Computed values

compound; symmetry; case; theory; average volume per atom [Å³ per atom]
W2MoS6; P3m1; (0001) plane strained biaxially by -3%; r2SCAN+D3(BJ); 17